Simulation summary

Q: What does r2SCAN on HSE06 geometries give for C on As's site next to a vacancy of As in zinc-blende GaAs (space group F-43m) (charge -1, spin 1/2, about C1 symmetry, nucleus: As with 4 Ga at 2.44 to 2.51 Å, 2.48 Å from the atom with the most spin) (remark: this charge is never the stable one; the isotropic part lacks core polarization; in a test radical the isotropic part was over 25% off the all-electron value)?
A: The isotropic part of the ⁷⁵As hyperfine interaction is 123 MHz and the axial component T of the As-75 hyperfine tensor (A∥ = a_iso + 2T) is 18.2 MHz.

Q: What does PBE0-D3(BJ)//ωB97X-D3(BJ) give for the gas-phase ion-pair formation e⁻ + PCl2(NiPr2) → PCl2⁻ + NiPr2⁺ (rearranged) + e⁻ (remark: not checked against measurements)?
A: The 0 K thermochemical threshold energy is 6.12 eV.

Task: estimate the r2SCAN-D4//rev-vdW-DF2 result for solid Pd(C11H11N2)(hfac) (C11H11N2 has SMILES Cc1cc(C)c(-c2ccccn2)[n-]1) (P21/c molecular crystal, primitive cell of 4 formula units, disorder represented by an ordered model) (remark: the same calculation in rev-vdW-DF2 missed its lab check on differences between like compounds).
Answer: sublimation energy excluding zero-point and thermal contributions 142.3 kJ mol⁻¹, ΔH_subl at 298 K (est., static energy less 2RT) 137.3 kJ mol⁻¹ and D4 vdW part of the vibrationless sublimation energy 89.2 kJ mol⁻¹

Q: What does ωB97X-D3(BJ) give for RhCl3 + H2S → RhH(SH)Cl3 (gas phase, oxidative addition) (remark: a species has a lower, rearranged form)?
A: The charge on the rhodium centre in the product by Hirshfeld partitioning is 0.39 e.

Task: estimate the r2SCAN meta-GGA result for the O_i–B_Ge center in diamond-cubic Ge (at the measured lattice, charge -1, C1 but nearly Cs symmetry, atom: the defect's B, with 1 O and 3 Ge as neighbours).
Answer: on-site force constant along the stiffest axis (all other atoms fixed) 30.5 eV/Å², on-site force constant along the intermediate principal axis (all other atoms fixed) 10.9 eV/Å² and on-site force constant along the softest direction (all other atoms fixed) 8.97 eV/Å²

Task: estimate the r2SCAN+rVV10//rev-vdW-DF2 result for N transfer from adsorbed HfNBr to the Hf/N-terminated HfN(100) surface to give HfBr* and N* (remark: the same calculation in rev-vdW-DF2 missed its lab check).
Answer: intrinsic activation energy of the surface step, from the adsorbed reactant 3.37 eV

Task: estimate the harmonic transition-state theory on rev-vdW-DF2 result for the step Ru(p-cymene)(C6H8)* → Ru(cyclo-C(C(CH3)2)CHCHC(CH3)CHCH)(C6H8)* + H* on Ru(0001) + 5.7 CO/nm² (1.59 nm² cell, chd: 1,3-cyclohexadiene, cymene: p-cymene) (remark: this method missed its lab check on clean surfaces' barriers; any barrier to entering the layer is left out; may be too fast, as any rise to the separated fragments isn't counted).
Answer: log10 of the probability of reaction per impinging gas molecule at 300 °C, provided the layer does not block it 0.0

Q: What does CCSD(T)//ωB97X-D3(BJ) give for the gas-phase dissociative ionization e⁻ + BCl2(dmp) → BCl2 + dmp⁺ (rearranged) + 2 e⁻ (dmp: 3-dimethylaminopropyl) (remark: not checked against measurements)?
A: The 0 K thermochemical threshold energy is 10.41 eV.

Q: What does optB86b-vdW on r2SCAN geometries give for the Al_Ni defect in NiSi2 (space group Fm-3m) (element-rich limits at μ_i = μ_i(pure element) or where a vacancy formation energy reaches zero, other compounds neglected) (remark: not checked against measurements)?
A: The dissolution energy of Al from bulk Al (Ni-rich) is 2.65 eV and the dissolution energy of Al from bulk Al (Si-rich) is 1.67 eV.

Task: estimate the r2SCAN on HSE06 geometries result for F on O's site next to Zr on Al's site in alpha-Al2O3 (space group R-3c) (charge +1, spin 1/2, about C1 symmetry, nucleus: Zr with 5 O at 1.99 to 2.16 Å and 1 F at 2.12 Å, part of the defect and with the most spin).
Answer: net unpaired spin inside the atomic Voronoi polyhedron 0.669 electrons

Q: What does rev-vdW-DF2 give for the band of the torsion of CH3 bonded to N (mixed with the rock of CH3 bonded to N; the higher in wavenumber of 2 such; 2 modes per cell) at the reacting site after the step N-H* + HfCp(NMe2)3 → N-Hf(C5H5)(NMe2)2* + HNMe2 on β-Si3N4(0001) covered with NH2 (6.0 nm⁻²) and NH (6.0 nm⁻²) (1.5 nm² per periodic cell) (remark: not checked against measurements; the product may have lower forms; less sure, as it couples to atoms that were held)?
A: The infrared band strength per cell for out-of-plane polarisation is 10 km/mol.

Task: estimate the r2SCAN meta-GGA result for diffusion of the interstitial C along the coincidence interface of Si-terminated NiSi2(111) with Si-terminated 3C-SiC(111) (matched at 9:13 surface cells, rotated by 13.9°, SiC strained by 2.9% and 2.9%) (remark: this method missed its lab check; an idealized interface; some host atoms leave their sites in the lowest form).
Answer: E_segr vs the same defect in bulk NiSi2 (<0 = bound) -1.87 eV

Task: estimate the rev-vdW-DF2 result for the band of the O-H stretch of hydrogen-bonded OH bonded to two Hf (the lower in wavenumber of 2 such; one mode per cell) at the reacting site after the step O-H* + MoO2Cl2 → O-MoO2Cl* + HCl on amorphous HfO2 with 6.7 OH/nm² (1.2 nm² per periodic cell) (remark: such values missed their lab check in r2SCAN+rVV10; one small patch, and a learned potential made the glass; the product may have lower forms).
Answer: harmonic vibrational frequency 3419 cm-1

Task: estimate the rev-vdW-DF2 result for the band of the Ga-O stretch of O bonded to Ga and W (mixed with the W-O stretch of O bonded to Ga and W; one mode per cell) at the reacting site after the step O-H* + O-WF5* → (O)2WF4* + HF (earlier: WF6 binds at O-H and loses F as HF) on amorphous InGaZnO4 with 6.9 OH/nm² (1.2 nm² per periodic cell) (remark: not checked against measurements; one small patch, and a learned potential made the glass; the product may have lower forms).
Answer: infrared band strength per cell for out-of-plane polarisation 10 km/mol

Q: What does r2SCAN+rVV10 give for tetragonal (P42/nmc) HfO2 with Sr on 3.12% of the cation sites and W on 3.12% of the cation sites (stress-free, one quasi-random Hf30SrWO64 cell) (remark: the tetragonal cell is distorted, and is tetragonal only on average)?
A: The Born effective charge Z* of Sr (average) is 2.58 e, the Born effective charge Z* of Hf (average) is 5.26 e, the Born effective charge Z* of W (average) is 6.39 e and the Born effective charge Z* of O (average) is -2.61 e.

Q: What does DD-r2SCAN give for the Y_Hf–F_O center in hafnon (HfSiO4) (most stable geometry for each charge state) (remark: not checked against measurements)?
A: The (+/0) CTL above the VBM is 0.73 eV, the d(E_T − E_V)/dp, +1/0 level is -9 meV/GPa and the pressure coefficient of E_C − ε(+1/0) is 33 meV/GPa.

Task: estimate the PBEsol ΔSCF on HSE06 geometries result for an O atom (bonded to 1 N at 1.48 Å and 2 Hf at 2.35 to 2.40 Å; 1.5 Å from the defect's centre; 0.4 Å into the amorphous HfO2 from the interface at the N face (000-1) of GaN) at an N dangling bond (backed by three Ga) (charge +1; 0.9 Å into the GaN from the interface at the N face (000-1) of GaN) in a stack of HfO2/GaN(0001) stack (remark: atoms' shifts narrowly missed their lab check; one small model of the interface; the defect has rebonded away from its first site).
Answer: O 1s BE shift vs. the same atom without the defect 1.54 eV, contribution of initial-state effects to the oxygen 1s XPS shift compared with the same atom without the defect 1.57 eV and contribution of final-state screening to the oxygen 1s XPS shift compared with the same atom without the defect -0.03 eV

Task: estimate the RPBE on r2SCAN geometries result for the Si_i defect in Hf (space group P63/mmc) (remark: not checked against measurements).
Answer: solution energy of Si relative to bulk Si 0.72 eV

Q: What does LDA on r2SCAN+rVV10 geometries give for free-standing GeO2 in the rutile structure (P42/mnm, (110) slab, thickness = 4 cation layers) (2×1 cell, 1 × (3 O replaced by 2 N) on each face per 36 Å² cell) (remark: not checked against measurements)?
A: The surface formation energy (mean of both faces, relative to the crystal and free NH3 and H2O at 0 K) is 2.75 J m-2, the relative energy with respect to bulk rutile (P42/mnm) and isolated NH3 and H2O molecules at 0 K is 768.3 meV per cation, the substitution energy relative to the bare film per 3 O replaced with 2 N, with NH3 as reactant and H2O as product (negative if favourable) is 3.294 eV and the abs(E_vac(top face) − E_vac(bottom face)) is 0.01 eV.

Task: estimate the rev-vdW-DF2 result for the dissociation of adsorbed CH3CH(CH3)OH into adsorbed CH3CH(CH2)OH and H on Mo(110) with 1.7 preadsorbed ethylbenzene molecules per nm² (1.75 nm² cell, PhEt: ethylbenzene) (remark: this method missed its lab check on clean surfaces' barriers; the search may have missed a lower arrangement of the layer; any barrier to entering the layer is left out).
Answer: apparent activation energy relative to the gas-phase reactant -0.06 eV

Task: estimate the RPBE ΔSCF on r2SCAN+rVV10 geometries result for a C atom (bonded to 2 F and C, and to Ta of the surface; C-F 1.38 to 1.42 Å, C-C 1.53 Å, C-surface Ta 2.27 Å) of intact adsorbed hexafluorobutadiene on clean, distorted cubic TaN(100) surface (adsorbate coverage of 0.65 per nm²) (remark: not checked against measurements; the thin slab distorts; the surface is metastable, as it has a lower form; the slab is probably too thin, so it may be 0.4 eV off; at best metastable, as a reacted form is lower).
Answer: E_B(C 1s) + Φ(adsorbate-free surface) − E_B(C 1s, C bonded to 2 F and C in C4F6 gas) -4.47 eV

Q: What does LAK on r2SCAN geometries give for an O atom (bonded to 1 In and 3 Zn; 3.42 Å from the defect) at an O vacancy (charge +2; the missing O was bonded to 4 Zn; nearest metals Zn at 1.9 Å, Zn at 2.0 Å, Zn at 2.1 Å, Zn at 2.9 Å and Zn at 3.3 Å) in a-InZnO (In:Zn = 1:5) (remark: such values missed their lab check; a learned potential made the glass)?
A: The C_Q (e²qQ/h) of ¹⁷O is 2.38 MHz.

Task: estimate the LAK ΔSCF on r2SCAN geometries result for an In atom (neighbours O at 2.09, 2.11, 2.17, 2.25, 2.30 and 2.37 Å; nearest metal In at 3.21 Å) in amorphous-phase In2O3 (defect-free quenched configuration #5) (remark: not checked against measurements; a learned potential made the glass).
Answer: In 3d core-level shift (CLS) from the mean In binding energy in the pristine film -0.12 eV

Task: estimate the harmonic transition-state theory on optB88-vdW//rev-vdW-DF2 result for SiH2CH3(a) → SiHCH3(a) + H(a) on Ti5Si3(0001)-Si/Ti (remark: the same calculation in rev-vdW-DF2 missed its lab check on barriers; the program warned about an electronic state).
Answer: log₁₀ of the forward rate constant k_f (s⁻¹) at 200 °C 5.9, log₁₀ of the forward rate constant k_f (s⁻¹) at 300 °C 7.1, log₁₀ of the forward rate constant k_f (s⁻¹) at 400 °C 8.0 and log10 of the site-normalized backward rate constant in s⁻¹ at unit coverages, 300 °C 2.5